Calculated properties

Compound, Space group, System, Method, Average electron effective mass [m0]
Sn3V2O8, "C2, #5", "sheet, 3-layer stack", rev-vdW-DF2, 2.54